Computed values

a mean-field microkinetic model on r2SCAN+rVV10//rev-vdW-DF2 (worse than guessing on published processes) gives thermal ALD of Mo on Mo(110) from MoH2(EtCp)2, then CH3CH2OH (doses: 10 Pa for 2 s then 100 Pa for 10 s, with 5 s purges) (remark: this model missed its lab check; the precursor already loosens a ligand as it lands; the model has no sink for the precursor's carbon, so any that stays limits growth; no growth of Mo, with solid C favoured; that may be false, as this functional puts deposition too far uphill) a net Mo growth per cycle at 100 °C of 0.00 atoms/nm², a net Mo growth per cycle at 200 °C of 0.00 atoms/nm², a net Mo growth per cycle at 300 °C of 0.00 atoms/nm² and a net Mo growth per cycle at 400 °C of 0.00 atoms/nm².